First-principles data

According to GFN1-xTB (tight binding), Si2SnGe (space group Pmm2) (1 + 1 superlattice) has a volume of 25 Å³/atom.
According to DFT-PBEsol, CoNiCu2Al4 (space group P4/mmm) (1 + 1 superlattice) has a density of states within about 0.4 eV of the Fermi level of 0.318 states/eV per atom, a spin polarisation near the Fermi level of -2.44 % and a largest spin moment on one atom of 0.524 μB.
At the rev-vdW-DF2 level, a sheet of GeSb2S4 shows a formation energy of -0.3 eV/atom.
At the DFT-PBEsol level, HfTiPdZn (space group P4mm) (1 + 1 superlattice) shows a density of states within about 0.4 eV of the Fermi level of 0.924 states/eV per atom.
At the DFT-PBEsol level, CoCuAl2 (space group P2_1) shows a density of 5.939 g/cm³, a mean distance to the nearest neighbour of 2.395 Å, a lattice constant a of 4.610 Å, a lattice constant b of 4.626 Å, a lattice constant c of 4.626 Å and a β of the conventional cell of 90.35 °.
At the r2SCAN+rVV10 level, AuSb4 (space group Ccce) (remark: doubtful) shows a density of states within about 0.4 eV of the Fermi level of 0.448 states/eV per atom.
According to DFT (LDA), a sheet of iridium dioxide (IrO2) (two layers, turned 180°, O over O) has a work function of 6.6 eV.
At the RPBE level, Ti2AlC MAX phase (space group P6_3/mmc) shows a density of states within about 0.4 eV of the Fermi level of 0.388 states/eV per atom.
According to PET-OMAD-S (machine-learned potential), TiSiS4 (space group Cmmm) has a formation energy of -0.8 eV/atom.
According to DFT-PBEsol, CoPt2Cu3 (space group P3m1) has a magnetic moment of 0.3 μB/atom.
According to HSE06@PBE, a sheet of cadmium(II) chloride (CdCl2) (two layers, parallel, Cl over Cd) has a calculated smallest direct gap of 5.091 eV.
According to GLLB-SC, CuAu-ordered GaAlAs2 (space group P-4m2) (remark: doubtful) has an electron effective mass of 0.16 m_e.
According to DFT-PBEsol, LuScPBi (space group P2/m) (1 + 1 superlattice) has a volume of 23 Å³/atom.
At the DFT-PBE level, ZrRu3C (space group Pm-3m) shows a density of states within about 0.4 eV of the Fermi level of 0.351 states/eV per atom.
At the HSE06@PBE level, a sheet of lead(II) bromide (PbBr2) (two layers, turned 180°, Br over a deeper Br) shows a calculated band gap of 3.5 eV.
According to PET-OMAD-S+D3(BJ) (machine-learned potential), HfSi2C3 (space group P6_3mc) has a formation energy of -0.1 eV/atom.
According to PBE+D3(BJ), a sheet of HfSTe has an electron affinity of 5.2 eV.
At the DFT-PBE level, TiTaW (space group Imma) (remark: doubtful: it includes the strain energy of another functional's geometry) shows a formation energy of 0.0 eV/atom.
At the DFT-PBEsol level, Cs2Cd2Br3Cl3 (space group R-3m) (2 + 2 superlattice) shows a calculated band gap of 0.9 eV.
According to hybrid DFT (HSE06), InGaSbBi (space group R3m) (2 + 2 superlattice) has a calculated band gap of 0.0 eV.
According to DFT-PBEsol, CoNiSi4 (space group P4/nmm) (2 + 2 superlattice) has a density of states within about 0.4 eV of the Fermi level of 0.200 states/eV per atom.
At the BLYP level, a sheet of indium monosulfide (InS) (two layers, turned 180°, S over a hollow) shows an electron affinity of 4.5 eV.
At the PW91 level, InGaPBi (space group P3m1) shows a density of states within about 0.4 eV of the Fermi level of 0.311 states/eV per atom.
At the DFT-PBEsol level, Cd2SSe (space group P3m1) shows a formation energy of -0.6 eV/atom.